HSE06@PBE run on Al2GaSb2As (Imm2), +1.5% biaxial strain in the (001) plane finished: computed smallest direct gap = 1.081 eV
HSE06@PBE run on barium hexafluorostannate (R-3), +0.75% biaxial strain in the (0001) plane finished: computed smallest direct gap = 7.715 eV